Simulation summary

| crystal | space group | case | theory | remark | change in rigid work of separation per La atom relative to the pure crystal [eV] | rigid-block cohesive strength estimated at the separation of maximum traction in r2SCAN [GPa] | relative change in peak traction compared with the pure crystal, estimated at the r2SCAN peak opening [%] |
|---|---|---|---|---|---|---|---|
| cubic Cu (copper) | #225 | (100) cleavage through a layer of substitutional La on Cu sites, La coverage 3.92 atoms nm⁻² or 1 per 4 primitive 1×1 cells, no net cell charge, cleavage through a 1.79 Å interlayer gap | PBEsol on rescaled r²SCAN geometries | not checked against measurements | -1.41 | 17.5 | -29.6 |